formula & space group & system & method & remark & surface formation energy [J m-2] \\
\hline
monoclinic Ru2GaP & P2_1 & (100) facet, 14.1 Å film & DFT (r2SCAN) & - & 2.1 \\
hexagonal MgZnSe2 & P6_3mc & (10-10) facet, 7.2 Å film & DFT (PBE) & - & 0.4 \\
monoclinic TiWGa6 & C2/m & (010) facet, 3.8 Å film & DFT (r2SCAN) & doubtful: it includes the strain energy of another functional's geometry & 1.5 \\
corundum-type gallium sesquioxide & - & (0001) facet, 4.5 Å film & SevenNet-0+D3(BJ) (machine-learned potential) & - & 1.3 \\
GeSiO4 & Pmn21 & (100) surface, 4.2 Å film & PBE+D3(BJ) & doubtful: it includes the strain energy of another functional's geometry & 2.4 \\
cubic RuGe & Pm-3m & (110) facet, 6.4 Å film & PET-OMAD-S (machine-learned potential) & - & 1.4 \\
rutile HfO2 & P42/mnm & (001) surface, 8.0 Å film & DFT (r2SCAN) & doubtful: it includes the strain energy of another functional's geometry & 2.3 \\
zinc-blende GaN & F-43m & (110) surface, 14.6 Å film & DFT (PBEsol) & - & 1.9 \\